Calculated properties

At the HSE06 hybrid DFT level, a complex of a sulfur-on-oxygen substitution and a niobium-on-hafnium substitution in monoclinic hafnium(IV) oxide (space group P2_1/c) (charge -1, spin 1, on the O site with 3 Hf at a mean 2.08 Å, about C1 symmetry, nucleus: S with 1 Nb at 2.34 Å, 3 Hf at 2.37 to 3.06 Å and 1 O at 2.69 Å, part of the defect, 2.34 Å from the atom with the most spin) shows a quadrupole coupling eQVzz/h of ³³S of -7.00 MHz, a field-gradient asymmetry η of 0.56, a net spin on the atom (in its Voronoi cell) of 0.051 electrons, a net s spin on the atom (in its PAW sphere) of -0.002 electrons, a net p spin on the atom (in its PAW sphere) of -0.010 electrons and a net d spin on the atom (in its PAW sphere) of 0.016 electrons.